Computed values

* bixbyite In2O3 (space group Ia-3), C on O's site next to N on O's site, charge +3, C1 symmetry, local vibrational mode: the 4th highest of 7: r2SCAN KE(defect C)/KE(mode) 0.72, KE(defect N)/KE(mode) 0.10, normalized kinetic energy distribution (KED) weight in the mode for a neighboring O atom 1.35 Å away from the defect's C 0.09, normalized kinetic energy distribution (KED) weight in the mode for a neighboring O atom 1.32 Å away from the defect's C 0.08, angular deviation from ⟨111⟩ of the motion of the carbon atom in the defect 10 deg
* β-Si$_{3}$N$_{4}$, substitutional C impurity at the Si site, charge -2, C1 symmetry, local vibrational mode: the 2nd highest of 2 found about its light atoms, in a phonon gap: r2SCAN (remark: the defect has a further local mode, which wasn't calculated; may lie within the host's longitudinal optical band) fractional contribution to the mode's kinetic energy from the smaller contributor of 2 nitrogen atoms 1.51 Å from the defect's carbon 0.05, angle between the c axis and the displacement of the defect C atom 6 deg
* alpha-GaN, defect pair of a substitutional Li impurity at the Ga site and a substitutional Ge impurity at the Ga site, charge -1, Cs symmetry, local vibrational mode: the 3rd highest of 8, in a phonon gap: r2SCAN KE(defect Li)/KE(mode) 0.46, fraction of the mode's kinetic energy on an N atom 2.01 Å from the defect's Li (larger fraction of 2 such atoms) 0.16, fractional contribution to the mode's kinetic energy from the smaller contributor of 2 nitrogen atoms 2.01 Å from the defect's lithium 0.11, normalized kinetic energy distribution (KED) weight in the mode for a neighboring N atom 2.02 Å away from the defect's Li 0.07, angle between the c axis and the displacement of the defect Li atom 29 deg
* Si-I, defect pair of interstitial C and a Sb substitutional, charge +1, Cs symmetry, local vibrational mode: the highest of 3: r2SCAN KE(defect C)/KE(mode) 0.81, mode KE fraction on one Si (1.77 Å from defect C) 0.11, mode KE fraction on one Si (1.81 Å from defect C) 0.05, mode KE fraction on one Si (1.73 Å from defect C) 0.03, angular deviation from ⟨111⟩ of the motion of the carbon atom in the defect 11 deg